First-principles data

At the LDA level, an atomically thin sheet of Sn3CuO4 (Amm2, No. 38) (1 layer thick) (remark: doubtful) shows an electron work function of 5.03 eV.
At the r²SCAN level, the (10-10) surface of Hf6GaSb2 (P-62m, No. 189) (6.5 Å thick film) shows a mean nearest-neighbour distance of 2.784 Å, a separation of the film's two opposite outermost atomic planes of 4.505 Å and a minimum distance between any two atoms of 2.668 Å.
According to HSE06, Cs2SCl4Br2 (I4/mmm, No. 139) has an average electron effective mass of 0.66 m₀.
According to rVV10, TaMo2ReSe8 (Pmm2, No. 25) has a theoretical band-gap energy of 0.00 eV.
At the SCAN+rVV10 level, a neutral Pt antisite on the Sn site (Pt_Sn) in Pt9InSn2 (P4/mmm, No. 123) (supercell of 24 atoms) shows a D(E) averaged from about 0.4 eV below to about 0.4 eV above EF of 0.725 states/eV per atom.
At the r²SCAN level, the (111) surface of Y6Al2C (Fm-3m, No. 225) (22.1 Å thick film) shows a surface energy per unit area of 1.07 J/m².
At the EAM (force field) level, Ta2WMo (P4/mmm, No. 123) (remark: without LO-TO splitting) shows a highest phonon wavenumber at q = 0 (without LO–TO splitting) of 209 cm^-1.
At the HISS level, a Hf substitutional on Zr (Hf_Zr) in ZrTi2NiSi4 (Pm, No. 6) (1 of 4 replaced) shows a D(E) averaged from about 0.4 eV below to about 0.4 eV above EF of 0.358 states/eV per atom.